Computed values

DD-r2SCAN gives interstitial Co in alpha-Al2O3 (space group R-3c) (net spin 2 μB at charge +3 and 3 μB at charge +2, in a metastable form at charge +3) (remark: a lower electronic state was found) a generalized coordinate change ΔQ, charge states +3/+2 of 1.32 amu^½ Å and a largest single-atom relaxation between charge states +3 and +2 of 0.13 Å.
LC-ωPBE gives an As dangling bond (backed by two Ga and one As) near the interface of Al2O3 on As-terminated GaAs(001) (1.2 Å into the GaAs from interface 1, the upper As-terminated (001) face of GaAs against Al2O3, total charge 0, reaction: As• + H2 → As-H + H) (remark: one path at one site in one model; the dangling bond's spin starts on another atom; the released atom ends up bonded, not free; not checked against measurements) a reaction energy ΔEr (EFS − EIS) of -0.15 eV.
r2SCAN+rVV10 with PBEsol's Born charges and ε∞ predicts that perovskite SrTiO3 with 1 Ti replaced by Mg and 2 Sr by La in a supercell of 8 formula units (lowest arrangement found, stress-free, space group P1, pseudocubic axes a ≤ b ≤ c, single domain at 0 K and fixed strain) (remark: this method missed its lab check; functionals disagree on how polar it is; the cell is polar, so this may be a frozen ferroelectric's response; omits the quantum motion that keeps real SrTiO3 non-polar) has an orientationally averaged static dielectric constant of 186, a static dielectric constant along a of 255, a zero-frequency dielectric constant for E ∥ b of 156 and a static k value in the c direction of 147.
r2SCAN-D4//ωB97X-D3(BJ) gives the gas-phase dissociative electron attachment e⁻ + HfH(iPr)3 → Hf(iPr)3 + H⁻ (remark: not checked against measurements) an Eth (thermochemical, 0 K) of 2.81 eV.
TASK on r2SCAN geometries predicts that Sb-substituted R3m InGaZnO4 (Ga-site fraction 6.25%, dopant density 7.7×10²⁰ cm⁻³) (crystal with Ga and Zn in separate layers, periodic array of neutral dopants, at the undoped r2SCAN lattice, no spin-orbit coupling) (remark: not checked against measurements; the conduction band edge is ill-defined) has a dopant-induced shift of the lowest CBM sublevel of -0.953 eV, a CB-edge spectral weight in the lowest split level of 43 %, a doping-induced energy shift of the second level from the bottom of the split CB edge manifold of 0.471 eV and a spectral weight of the first excited sublevel of the split conduction band minimum (CBM) of 56 %.
B3LYP-D4/C-PCM with no outer waters predicts that aqueous [MoOF3(HF)(H2O)] (distorted octahedral, doublet) has a highest vibrational wavenumber in the harmonic approximation of 3858 cm^-1.
binary-encounter-Bethe (BEB) theory on Hartree-Fock orbitals with an ωB97M-V threshold gives gaseous V(CF3)Cl3 (name: trichloro(trifluoromethyl)vanadium) (remark: not checked against measurements; Hartree-Fock's electronic state may differ from DFT's) a total electron-impact ionization cross section at the peak of 15.0 Å² and an electron ionization (EI) cross-section peak energy of 89 eV.
RPBE-D3//r2SCAN+rVV10 gives N2O on the clean, siloxane-closed (0001) surface of α-quartz SiO2 (coverage 0.70 per nm², intact) (remark: not checked against measurements) an adsorption energy (negative if bound) of -0.19 eV.
r²SCAN predicts that C-site As in 4H-silicon carbide (on the 2b site with 4 Si neighbours at a mean 1.88 Å) has a closest arsenic–silicon distance, charge state +1 of 2.18 Å and a displacement of As from the lattice site in charge state +1 of 0.00 Å.
PBE0-D3(BJ)//ωB97X-D3(BJ) predicts that vapor-phase TiCl3(OCH2CF3) splitting into neutral TiCl3 and OCH2CF3 fragments (remark: not checked against measurements) has a dissociation energy at 0 K of 3.84 eV.
ωB97M-V//ωB97X-D3(BJ) gives the gas-phase dissociative electron attachment e⁻ + ZnMe(StBu) → ZnMe⁻ + StBu (remark: not checked against measurements) an Eth (thermochemical, 0 K) of 2.69 eV.
RPBE gives diffusion of silicon atoms along the Σ9 coincidence-site-lattice symmetric tilt boundary (221)[1-10] in fcc copper (remark: the same calculation in r2SCAN missed its lab check) an E_seg relative to the most stable bulk Cu site (negative = bound) of -0.20 eV.
LDA predicts that Hf0.75Zr0.25O2 (polar orthorhombic Pca2₁) doped with Sr on 6.25% of the cation sublattice and charge-balanced by vacancies on 3.12% of O sites (stress-free, one quasi-random Hf23Zr7Sr2O62 cell) (remark: not checked against measurements) has a VRH bulk modulus of 211 GPa and a Hill-averaged shear modulus of 101 GPa.
r2SCAN+rVV10 with HSE06 band edges gives vanadium (V, which isn't a vacancy) on Sn's site in α-SnO (space group P4/nmm) (with the pure elements as reservoirs) (remark: an unsure finite-size correction; not checked against measurements) a formation energy for EF in the middle of the band gap of -0.60 eV and a thermodynamically stable charge state at EF = E_VBM + Eg/2 of 1 e.
r2SCAN+rVV10 with PBEsol's Born charges and ε∞ predicts that a cell of 16 MgO formula units in the NaCl structure with 2 Be substituting for Mg (one quasi-random cell, (111) film at +2% biaxial strain, space group P1, pseudocubic axes a ≤ b ≤ c, single domain at 0 K and fixed strain) (remark: not checked against measurements; r2SCAN+rVV10 missed a lab check of how strain shifts anatase's soft mode; r2SCAN+rVV10 misses the rise in permittivity seen in real (Be,Mg)O films) has a P_ind normal to the film (E = 1 MV/cm, softer sense) of 0.81 μC cm⁻² and a stored energy density at an out-of-plane field of 1 MV/cm in the softer direction of 0.41 J/cm³.
RPBE + Boltzmann transport predicts that CrB-type HfAl (remark: the same calculation in r2SCAN missed its lab check) has a phonon-limited electrical resistivity along a at 295 K of 16.9 uOhm cm, a phonon-limited electrical resistivity along b at 295 K of 47.9 uOhm cm, a phonon-limited electrical resistivity along c at 295 K of 39.6 uOhm cm and an average electrical resistivity over crystal directions at 295 K, phonon scattering only of 28.5 uOhm cm.